{"compound": "Ce2Ni2Zn", "space_group": "Immm", "method": "r2SCAN", "maximum magnetic moment on an individual atom [μ_B]": 0.63, "magnetisation μ0M [T]": 0.00, "abs((N_↑ − N_↓)/(N_↑ + N_↓)) at EF [%]": 0.0, "magnetic energy difference ΔE = E_other − EFM (lowest-energy other order) [meV per magnetic atom]": -10}
{"compound": "RbFeF3", "space_group": "C2/m", "method": "r2SCAN", "maximum magnetic moment on an individual atom [μ_B]": 3.45, "magnetisation μ0M [T]": 0.31, "magnetic energy difference ΔE = E_other − EFM (lowest-energy other order) [meV per magnetic atom]": -27, "experiment": "RbFeF3 (perovskite, Pm-3m): ordered moment = 4.3 μB (for Fe, neutron diffraction); RbFeF3 (phase not stated): saturation moment per atom = 0.103 μB (1.46 K, weak spontaneous moment)"}
{"compound": "ZnMnSe2", "space_group": "R3m", "method": "r2SCAN", "maximum magnetic moment on an individual atom [μ_B]": 4.23, "magnetisation μ0M [T]": 0.00, "magnetic energy difference ΔE = E_other − EFM (lowest-energy other order) [meV per magnetic atom]": -93}
{"compound": "Mn2Ni2N", "space_group": "P4/mmm", "method": "r2SCAN", "maximum magnetic moment on an individual atom [μ_B]": 4.10, "magnetisation μ0M [T]": 0.00, "abs((N_↑ − N_↓)/(N_↑ + N_↓)) at EF [%]": 0.0, "magnetic energy difference ΔE = E_other − EFM (lowest-energy other order) [meV per magnetic atom]": -85}
{"compound": "YbPt", "space_group": "Pm-3m", "method": "r2SCAN", "maximum magnetic moment on an individual atom [μ_B]": 0.38, "magnetisation μ0M [T]": 0.11, "abs((N_↑ − N_↓)/(N_↑ + N_↓)) at EF [%]": 83, "magnetic energy difference ΔE = E_other − EFM (lowest-energy other order) [meV per magnetic atom]": 25}
{"compound": "FeOBr", "space_group": "Pca21", "method": "r²SCAN+U", "maximum magnetic moment on an individual atom [μ_B]": 3.71, "magnetisation μ0M [T]": 0.00, "magnetic energy difference ΔE = E_other − EFM (lowest-energy other order) [meV per magnetic atom]": -189}
{"compound": "UMn2B2", "space_group": "I4/mmm", "method": "r2SCAN", "maximum magnetic moment on an individual atom [μ_B]": 2.73, "magnetisation μ0M [T]": 0.39, "abs((N_↑ − N_↓)/(N_↑ + N_↓)) at EF [%]": 45, "magnetic energy difference ΔE = E_other − EFM (lowest-energy other order) [meV per magnetic atom]": -49}
{"compound": "Cs2Cr2Cl5F", "space_group": "Cc", "method": "r²SCAN+U", "maximum magnetic moment on an individual atom [μ_B]": 3.10, "magnetisation μ0M [T]": 0.00, "magnetic energy difference ΔE = E_other − EFM (lowest-energy other order) [meV per magnetic atom]": -10}
{"compound": "CrSCl", "space_group": "Pbcm", "method": "r²SCAN+rVV10", "maximum magnetic moment on an individual atom [μ_B]": 2.61, "magnetisation μ0M [T]": 0.00, "magnetic energy difference ΔE = E_other − EFM (lowest-energy other order) [meV per magnetic atom]": -126.5}
{"compound": "Sr2NiIrO6", "space_group": "P21/c", "method": "PBE", "maximum magnetic moment on an individual atom [μ_B]": 1.48, "magnetisation μ0M [T]": 0.00, "magnetic energy difference ΔE = E_other − EFM (lowest-energy other order) [meV per magnetic atom]": -25}
{"compound": "GdBiFe2O6", "space_group": "Pmc21", "method": "r²SCAN+U", "maximum magnetic moment on an individual atom [μ_B]": 6.86, "magnetisation μ0M [T]": 0.00, "magnetic energy difference ΔE = E_other − EFM (lowest-energy other order) [meV per magnetic atom]": -138}
{"compound": "GdB2", "space_group": "C2/m", "method": "r2SCAN", "maximum magnetic moment on an individual atom [μ_B]": 7.00, "magnetisation μ0M [T]": 0.00, "abs((N_↑ − N_↓)/(N_↑ + N_↓)) at EF [%]": 0.0, "magnetic energy difference ΔE = E_other − EFM (lowest-energy other order) [meV per magnetic atom]": -8}
{"compound": "Ca3CoMn6O16", "space_group": "Cm", "method": "r2SCAN", "maximum magnetic moment on an individual atom [μ_B]": 2.55, "magnetisation μ0M [T]": 0.00, "magnetic energy difference ΔE = E_other − EFM (lowest-energy other order) [meV per magnetic atom]": -19.1}
{"compound": "CrBe4Al", "space_group": "P3m1", "method": "PBEsol", "remark": "the magnetic order is undecided", "maximum magnetic moment on an individual atom [μ_B]": 1.82, "magnetisation μ0M [T]": 0.17, "abs((N_↑ − N_↓)/(N_↑ + N_↓)) at EF [%]": 49}
{"compound": "Gd3AuO6", "space_group": "P-1", "method": "r2SCAN", "maximum magnetic moment on an individual atom [μ_B]": 6.86, "magnetisation μ0M [T]": 0.00, "magnetic energy difference ΔE = E_other − EFM (lowest-energy other order) [meV per magnetic atom]": -4}
{"compound": "NaCrAs", "space_group": "P4/nmm", "method": "r²SCAN+rVV10", "maximum magnetic moment on an individual atom [μ_B]": 3.08, "magnetisation μ0M [T]": 0.00, "abs((N_↑ − N_↓)/(N_↑ + N_↓)) at EF [%]": 0.0, "magnetic energy difference ΔE = E_other − EFM (lowest-energy other order) [meV per magnetic atom]": -148}